clean (111) facet of Cu, reaction [C4H9S]* + SiH3(NSi2H6) → NSi2H6* + [C4H9S]SiH3 at a full inhibitor layer of butanethiol (bound by BuSH → C4H9S* + ½ H2; 6.1 per nm²), less one molecule per cell,, surface cell area 1.48 nm² | r2SCAN+rVV10 (remark: an unconfirmed saddle; other bonds change too) | reacting Si···S separation at the transition state: 2.19 Å | reacting Si···N separation at the transition state: 3.01 Å | reacting N···Cu separation at the transition state: 2.07 Å